First-principles data

Calculations on NiCr2O4 (Fd-3m) (-2.25% uniaxial strain along [001], other dimensions held) with rigid-ion Morse (force field) yield an energy relative to the unstrained cell of 4.425 meV/atom and a uniaxial stress, positive in tension of -5.998 GPa.
With r²SCAN, we obtain for trigonal tin dioxide (P3₂21) (at the lattice parameters of TiO₂) a computed band gap of 2.60 eV. Experimentally, unstrained SnO2 (P42/mnm) has a band gap of 3.6 eV (bulk).
With PBE, we obtain for tetragonal GeGa₂Te₄ (I4̄m2) a formation energy of -0.07 eV/atom.
With r²SCAN, we obtain for orthorhombic NbZrHf₂O₈ (Amm2) (remark: doubtful) a density of states within about 0.4 eV of the Fermi level of 0.304 states/eV per atom.
Calculations on rhombohedral ordered SnS₁.₇₅Se₀.₂₅ (R3m) with MACE-MPA-0 (machine-learned potential) yield a formation energy of -0.39 eV/atom.
With MACE-MPA-0 (machine-learned potential), we obtain for tetragonal Zr₂VCN₂ (I4mm) a bulk modulus of 233 GPa.
With PET-OMAD-S (machine-learned potential), we obtain for trigonal In₂Sc₃BN₆ (P3m1) a lowest optical phonon at the zone centre (negative if imaginary) of -552.6 cm⁻¹.
Calculations on In2GaAs3 (I-4m2) with r²SCAN (remark: doubtful: it includes the strain energy of another functional's geometry) yield a formation energy of -0.40 eV/atom.
Calculations on trigonal Ga₂YN₃ (P3̄m1) with PBE yield an electron effective mass of 0.29 m_e.
Calculations on Al2PAs (P3m1) with SevenNet-0 (machine-learned potential) yield a volume of 22.1 Å³/atom.
Calculations on Ag3Cu3Sn2 (Pmm2) (-1% biaxial strain in the (001) plane) with revTPSS yield a density of states within about 0.2 eV of the Fermi level of 0.274 states/eV per atom.
With PBE, we obtain for tetragonal tungsten disilicide (I4/mmm) ((100) plane strained biaxially by -2.25%) a lattice constant c of 7.700 Å, a density of 10.02 g/cm³, a mean distance to the nearest neighbour of 2.561 Å, a shortest distance from W to its first shell of neighbours of 2.572 Å, a longest distance from W to its first shell of neighbours of 2.608 Å and a strain normal to the (100) plane of 1.245 %. When unstrained WSi2 (C11b, I4/mmm) is measured, a = 3.2, c = 7.81 Å. When unstrained WSi2 (MoSi2 type (C11b), I4/mmm) is measured, the density is 9.75 g/cm³ (X-ray density).
With PBE, we obtain for monoclinic GaFe₂Sb (P2₁) a magnetic moment of 0.67 μB/atom.
With MACE-MPA-0 (machine-learned potential), we obtain for SnGeSe4 (Cmmm) a volume of 26.3 Å³/atom.
Calculations on Mo2SSe3 (Imm2) (+2% biaxial strain in the (010) plane) with r²SCAN yield a computed band gap of 0.50 eV.
Calculations on orthorhombic Zr₂HfGeO₈ (C222) with r²SCAN yield a volume of 13.2 Å³/atom.